DFT results

PBE predicts that Pt4GeSi3 [Pm, No. 6] ((100)-plane biaxial strain: +2.4%) has a lattice parameter a of 5.583 Å, a lattice parameter b of 3.747 Å, a unit cell dimension c of 6.177 Å, a density ρ of 12.05 g/cc, an avg. NN distance r_NN of 2.445 Å and a minimum first-shell coordination distance d_min of Pt of 2.403 Å.

PBE predicts that InGaAl2N4 [Cm, No. 8] ((001)-plane biaxial strain: -1.6%) has a strain energy of 6.574 meV/atom and a mean biaxial stress (tension positive) of -5.198 GPa.

r2SCAN+rVV10 gives CdZnO2 [P4/mmm, No. 123] (at p = 1 GPa) a volume per atom of 11.9 Å^3/atom.

HSE06 predicts that InGaAlP3 [P3m1, No. 156] has a theoretical band gap of 2.02 eV.